First-principles data

When an I atom (in H2ISi; bonded to Si, and to Cu of the surface) of reacted SiH2I2 (split into H2ISi (on Cu and O) and I (on Cu)) on clean (111) surface of Cu₂O (coverage 0.81 per nm²) is calculated with PBEsol ΔSCF on r2SCAN+rVV10 geometries (remark: its lab check passed, but had no case like this; another termination may be more stable; the surface is metastable, as it has a lower form; includes a rearrangement of the slab; other products may be lower), the EB(I 3d5/2) (adsorbate-free surface E_vac = 0, calibrated to one experimental line) is 625.76 eV. When tantalum diffusion by exchange with a vacancy in Al₃Ni₂ in P-3m1, #164 (on Al's site, paired with a vacancy of Al) is calculated with r2SCAN (remark: not checked against measurements; activation energies built on it missed their lab check), the barrier to migration parallel to the (001) plane is 0.96 eV, the upper limit on the migration energy for diffusion in all three dimensions is 1.16 eV and the energy of the highest solute–vacancy exchange transition state above the lowest-energy solute–vacancy pair is 0.96 eV.